We ran DFT (r2SCAN) on ZnBeMg4S4Se2 (Amm2) (remark: doubtful: it includes the strain energy of another functional's geometry) and found that its mixing energy relative to Mg2ZnS2Se and Mg2BeS2Se in the I4mm structure is 1.142 meV atom⁻¹.